{"compound": "CdHg₃ZnTe₅", "space_group": "R3m", "system": "(11-20) surface, film thickness 4.5 Å", "method": "DFT-PBEsol", "electron affinity [eV]": 3.55}
{"compound": "ordered Cd₀.₅Hg₀.₅O", "space_group": "R-3m", "system": "(11-20) surface, film thickness 3.5 Å", "method": "DFT-PBEsol", "electron affinity [eV]": 4.41}
{"compound": "YAgSe₂", "space_group": "P2₁2₁2₁", "system": "(001) surface, film thickness 6.8 Å", "method": "EV93", "electron affinity [eV]": 3.34}
{"compound": "Ga₂GeTe", "space_group": "I-42d", "system": "(110) surface, film thickness 8.4 Å", "method": "DFT-HSE06", "electron affinity [eV]": 3.81}
{"compound": "FrGaS2", "space_group": "C2/c", "system": "(001) surface, 10.9 Å film", "method": "TASK", "electron affinity [eV]": 1.20}
{"compound": "rubidium fluosilicate", "space_group": "Fm-3m", "system": "(110) surface, film thickness 11.9 Å", "method": "PBEsol+D3(BJ)", "electron affinity [eV]": 1.34}
{"compound": "HfPt2O6", "space_group": "P-31m", "system": "(10-11) surface, 12.5 Å film", "method": "HISS", "electron affinity [eV]": 5.14}
{"compound": "Ba2Se3", "space_group": "Cmc21", "system": "(010) surface, 4.4 Å film", "method": "DFT-r2SCAN", "electron affinity [eV]": 2.62}